Computed values

r2SCAN+rVV10 predicts that InN4PZn2 (Pmn2_1) has a bulk modulus B of 185 GPa. DFT-r2SCAN gives monoclinic barium bismuthate (C2/m) a bulk modulus B of 119 GPa. In the lab, BaBiO3 (C2/m) shows a bulk modulus of 157 GPa (high-pressure X-ray diffraction). r2SCAN+U gives V3MoO6 (R3) a bulk modulus B of 216 GPa. r2SCAN+rVV10 gives AgCdGaTe3 (I-42d) a bulk modulus B of 47 GPa.